Within r2SCAN+rVV10, a short-circuited capacitor of tetragonal P4mm BaTiO3(001) with Ru-terminated RuAl(001) electrodes (17 cation planes thick, ending in BaO, CsCl-type RuAl strained to fit the film, abrupt single-domain model, planes counted from the interface that the polarization points away from) (remark: not checked against measurements; the electrode is strained by up to 5.9%) is found to have a DOS(E_F) of cation plane 1 of 0.021 per eV per cation, a DOS(E_F) of cation plane 2 of 0.052 per eV per cation, a DOS(E_F) of cation plane 3 of 0.00084 per eV per cation, a DOS(E_F) of cation plane 4 of 0.015 per eV per cation, a DOS(E_F) of cation plane 5 of 0.00025 per eV per cation and a DOS(E_F) of cation plane 6 of 0.020 per eV per cation. Within r2SCAN-D4//PBE0-D3(BJ), the gas-phase reaction Al(MeCp)Cl2 → AlHCl2 + cyclo[C(CH2)CHCHCHCH] (remark: not checked against measurements) is found to have an enthalpy of reaction at 298 K of 211.3 kJ mol⁻¹.